First-principles data

[PBEsol on r²SCAN geometries] amorphous Ru70Ta30 with one added W atom, largest interstitial voids as initial sites, relaxed, arithmetic mean over sites (remark: not checked against measurements; a learned potential made the glass; some hops end in hardly any well): E_sol at the TS of the minimum-barrier hop (vs. bulk W) = 2.32 eV
[CCSD(T)//PBE0-D3(BJ)] gas-phase reaction ZnMe(NMe2) → Zn(NMe2) + Me (remark: the same calculation in ωB97M-V missed its lab check): enthalpy of bond dissociation at 298 K = 327.0 kJ mol⁻¹
[HSE06-D3(BJ)//r²SCAN+rVV10] amorphous Al2O3 with 7.2 OH/nm², reaction C5H15N2Si* + H* → CH4 + C4H12N2Si* at a full inhibitor layer of tris(dimethylamino)(methyl)silane (bound by SiMe(NMe2)3 + H* → SiC5H15N2* + C2H7N; 1.8 per nm²), lateral cell area: 1.11 nm² (remark: r2SCAN+rVV10 missed its lab check on layers' densities and losses; one patch of a glass that a learned potential made; the slab has a lower form): activation energy = 1.74 eV, energy change of reaction, with the products still adsorbed = -0.35 eV, energy change of reaction, with the gaseous product released from the surface = -0.13 eV, desorption energy of the gaseous by-product = 0.22 eV
[DFT-HSE06] beta-Si3N4, Y_Si, total magnetization (μB): 1 for q = -2, 0 for q = -3, metastable minimum for q = -2 (remark: one charge is never the lowest (negative U); such energies were too low in their lab check): E_abs for electron photoemission to the conduction band from q = -3 (vertical) = 2.72 eV, vertical photoluminescence energy for hole capture at charge -3 = 3.04 eV
[ωB97X-D3(BJ) (ωB97X-V for some structures)] the gas-phase oxidative addition MoCp(CO)(NO) + H2O → MoHCp(OH)(CO)(NO): entropy of activation at 298 K and 1 bar (singlet pathway, from separated reactants) = -155.7 J/(mol K), ZPE(TS) − ΣZPE(isolated reactants) for the singlet path = -1.9 kJ mol⁻¹
[DFT-r2SCAN] amorphous InGaZnO4 cooled from the melt at 270 K/ps, O atom (bonded to 4 In; to 3 In without the defect; 3.35 Å from the defect) at an O vacancy (charge 0; the missing O was bonded to 1 In, 1 Ga and 2 Zn; nearest metals Ga at 1.5 Å, In at 1.9 Å, Zn at 2.2 Å, Zn at 2.5 Å and In at 3.5 Å) (remark: such values missed their lab check; a learned potential made the glass): C_Q (e²qQ/h) of ¹⁷O = 3.04 MHz, electric-field-gradient (EFG) asymmetry η = 0.35
[rev-vdW-DF2] surface reaction CH3NH2_ads → CH2NH2_ads + H_ads on CoAl(110), Al/Co termination (remark: not checked against measurements): reaction energy for separately adsorbed reactants and products = -0.20 eV
[r²SCAN with semicore states] a-In–Ga–Zn–O with cation ratio In:Ga:Zn = 1:3:2, Zn atom (bonded to 4 O at 1.98 to 2.07 Å), non-defective cell, melt-quench realization 3 (remark: such values missed their lab check; a learned potential made the glass): C_Q(⁶⁷Zn) = 14.0 MHz